DFT results

| formula | symmetry | method | remark | net moment [μB per atom] |
|---|---|---|---|---|
| ErLuNi | Pnma, no. 62 | r²SCAN | 4f moments left out | 0.00 |
| VF5 (vanadium pentafluoride) | P1, no. 1 | r2SCAN+rVV10 | - | 0.00 |
| La2Ce3N6 | C2/m, no. 12 | r²SCAN | - | 0.00 |
| Al17P18H3 | Cm, no. 8 | r²SCAN | - | 0.00 |
| LiFeCrO4 | Pnma, no. 62 | r2SCAN+U | - | 0.00 |
| KSr7As3Te3 | R3, no. 146 | r2SCAN+rVV10 | - | 0.00 |
| Nd2Zn2I | P6_3/mmc, no. 194 | r2SCAN+rVV10 | 4f moments left out; the magnetic order is undecided | 0.17 |
| NbWC | P3m1, no. 156 | r²SCAN | - | 0.00 |
| Li7Ag2As3 | P6_3cm, no. 185 | r2SCAN+rVV10 | - | 0.00 |
| hexagonal lanthana | - | HSE06 | - | 0.00 |
| ZrMo2O8 (zirconium molybdate) | C2, no. 5 | r2SCAN+rVV10 | - | 0.00 |
| MgHg3Se4 | P-43m | r2SCAN+rVV10 | - | 0.00 |
| Cu2O (copper(I) oxide) | Pn-3m, no. 224 | r2SCAN+U+rVV10 | - | 0.00 |
| CsLiCu2S4 | I-42m | r2SCAN+rVV10 | - | 0.00 |
| BaZr2GeO | P4/nmm, no. 129 | r²SCAN | the magnetic order is undecided | 0.03 |
| TiNbN2 | P4/nmm, no. 129 | r²SCAN | - | 0.00 |